Simulation summary

Q: What does r2SCAN+rVV10 give for the band of the rock of CH2 bonded to C and N (mixed with the rock of CH3 bonded to C; the highest in wavenumber of 3 such; 2 modes per cell) at the reacting site after the step O-H* + Hf(NEt2)4 → O-Hf(NEt2)3* + HNEt2 on low-cristobalite SiO₂(101) (single-silanol coverage: 4.9 nm⁻²) (1.6 nm² surface cell) (remark: not checked against measurements; the product may have lower forms)?
A: The infrared intensity (per cell, field normal to the surface) is 11 km/mol.